DFT results

Within GGA-PBE, zinc-blende AlP [F-43m] (+0.75% biaxial strain in the (001) plane) is found to have a static dielectric constant ε0 of 10.4. In experiments on unstrained AlP (zincblende, F-43m), the static permittivity is 9.8.
Within DFT-LDA, KLi2BN2 [I4/mmm] (+0.5% biaxial strain in the (110) plane) is found to have a static dielectric constant ε0 of 11.5.